Computed values

When a Li atom occupying a Sr lattice site in orthorhombic SrVO2(SeO3)F (Pbca) (at the defect's most favorable μ limit) is calculated with r2SCAN with HSE06 band edges (remark: further charges may be stable), the defect formation enthalpy with the Fermi energy at midgap is 1.18 eV.

When interstitial Ti in rutile TiO2 (P42/mnm) is calculated with r2SCAN with HSE06 band edges (remark: further charges may be stable), the luminescence band width at room temperature for capture of a hole by the defect with charge +3 is 0.52 eV.

We ran DFT-HSE06 on a Li atom occupying a Zn lattice site in zincospiroffite (Zn2Te3O8) and found that its (+1/−1) CTL above the VBM is 1.06 eV and its (+1/−1) CTL below the CBM is 3.69 eV.

When GeSi3 (P-4m2) is calculated with r2SCAN with HSE06 band edges, the Fermi-level limit for hole doping measured upward from the top of the valence band is -1.46 eV and the depth of the n-type pinning level below EC is -1.19 eV.

When a random alloy of AlSb0.745As0.255 (F-43m) is calculated with r2SCAN+rVV10, the formation enthalpy is -0.31 eV per atom.

When a dilute La atom occupying a Ti lattice site in ε-dititanium nitride is calculated with DFT-r2SCAN, the enthalpy of solution at saturation is 3.93 eV and the solute misfit volume is 15.4 Å³ per solute atom.

When a Cs vacancy in monoclinic Cs3Al2Sb3 (P21/m) (Wyckoff 2e, fractional coordinates (0.35, 0.25, 0.94), defect formation energy minimized over allowed chemical potentials) is calculated with r2SCAN+rVV10 with HSE06 band edges, the defect formation enthalpy with the Fermi energy at midgap is 0.48 eV.

When a Cl atom occupying an O lattice site in zircon-type terbium(III) phosphate is calculated with r2SCAN with HSE06 band edges, the zero-phonon line (ZPL) for hole capture at q = -1 is 4.12 eV, the reorganization energy for hole capture by the q = -1 defect is 1.84 eV, the average phonon energy for hole capture in charge state -1 is 73 meV, the S (Huang–Rhys, lower bound) for h⁺ capture at q = -1 is 25.3, the classical barrier ΔEb for non-radiative hole capture in the -1 charge state is 0.71 eV and the luminescence peak if a centre of charge -1 captures a hole radiatively is 2.29 eV.

We ran r2SCAN with HSE06 band edges on a S antisite on the Zn site in cubic Cd3ZnS4 (P-43m) and found that its unpaired-spin count for q = +2 is 0.00, its unpaired-spin count for q = +1 is 1, its unpaired-spin count for q = 0 is 0.00, its unpaired-spin count for q = -1 is 1 and its unpaired-spin count for q = -2 is 0.00.

When monoclinic palladium(II) selenate (C2/c) is calculated with DFT-r2SCAN, the cell volume per atom is 15.4 Å^3/atom.

When the (0001) surface of trigonal ScAlTeO6 (P-31c) (terminated by half a plane of Sc over 3 O) is calculated with DFT-r2SCAN, the computed surface electronic gap is 3.27 eV.

When the (111) surface of half-Heusler titanium nickel stannide (terminated by Ti over Ni, from the bulk band edges) is calculated with DFT-r2SCAN, the E_vac − E_VBM is 3.81 eV.